DFT results

Compound & Space group & Functional & Remark & ω_max(Γ) [cm^-1] \\
\hline
In₃Al₂AsSb₄ & R3m & DFT-PBEsol & without LO-TO splitting & 343 \\